We ran DFT (r2SCAN) on Au1 Cu1 Y2 (Amm2) and found that its energy of formation is -0.61 eV/atom.

When MgHg3O4 (I4/mmm) is calculated with PBEsol+D3(BJ) (remark: doubtful: it includes the strain energy of another functional's geometry), the energy of formation is -0.87 eV/atom.

When HfAgZn4 (P4/mmm) is calculated with hybrid DFT (HSE06) (remark: doubtful: it includes the strain energy of another functional's geometry), the energy of formation is -0.10 eV/atom.

We ran hybrid DFT (HSE06) on MgZrNi4 (F-43m) and found that its energy of formation is -0.33 eV/atom.

We ran PET-OMAD-S (machine-learned potential) on Al1 Cd4 In1 Pt2 (P-6m2) and found that its energy of formation is -0.35 eV/atom.

When Au1 Ti4 Zn1 (P4/mmm) is calculated with DFT (LDA) (remark: doubtful: it includes the strain energy of another functional's geometry), the energy of formation is -0.28 eV/atom.

We ran mBEEF on Au1 Ru1 Si2 Sr2 (P-4m2) (remark: doubtful: it includes the strain energy of another functional's geometry) and found that its energy of formation is -0.46 eV/atom.

When As1 Si1 Te2 Ti2 (P-4m2) is calculated with DFT (r2SCAN) (remark: doubtful: it includes the strain energy of another functional's geometry), the energy of formation is -0.71 eV/atom.

When Al1 As1 In3 P3 (Amm2) is calculated with DFT (PBEsol), the energy of formation is -0.28 eV/atom.

When Ta3AlB8 (P6/mmm) is calculated with DFT (r2SCAN), the energy of formation is -0.51 eV/atom.

We ran vdW-DF3-opt2 on S5 Se1 Sn2 Zr1 (P3m1) and found that its energy of formation is -0.89 eV/atom.

When La1 O4 Ta1 (Cmc2<sub>1</sub>) is calculated with MACE-MPA-0+D3(BJ) (machine-learned potential), the energy of formation is -3.47 eV/atom.

We ran vdW-DF on C1 Cd1 N2 (R-3m) and found that its energy of formation is -0.13 eV/atom.

When Cu5 Ni1 (P-6m2) is calculated with DFT (PBEsol), the energy of formation is 0.02 eV/atom.

We ran DFT (LDA) on NbIrPb (F-43m) and found that its energy of formation is -0.17 eV/atom.

When Ir4 Mg3 Zr1 (Im-3m) is calculated with hybrid DFT (HSE06) (remark: doubtful: it includes the strain energy of another functional's geometry), the energy of formation is -0.65 eV/atom.

We ran DFT (PBEsol) on Rh2 Ta1 Zn1 (P4/mmm) and found that its energy of formation is -0.49 eV/atom.

When ZrTi2B2 (I4/mmm) is calculated with LDA+SOC (remark: doubtful: it includes the strain energy of another functional's geometry), the energy of formation is -0.55 eV/atom.

When SrGa4 (I4/mmm) is calculated with DFT (LDA) (remark: doubtful: it includes the strain energy of another functional's geometry), the energy of formation is -0.46 eV/atom.

We ran BEEF-vdW on Ga1 In3 Sb4 (Pm) (remark: doubtful: it includes the strain energy of another functional's geometry) and found that its energy of formation is -0.09 eV/atom.

When Cu1 Ga2 Ru1 (P4/mmm) is calculated with DFT (r2SCAN), the energy of formation is -0.21 eV/atom.

When Hf1 In1 Ir2 (I4/mmm) is calculated with DFT (PBEsol), the energy of formation is -0.64 eV/atom.

We ran DFT (LDA) on S1 Se5 Zn6 (P3m1) (remark: doubtful: it includes the strain energy of another functional's geometry) and found that its energy of formation is -0.69 eV/atom.

We ran optB88-vdW on CdHgSe2 (P3m1) and found that its energy of formation is -0.42 eV/atom.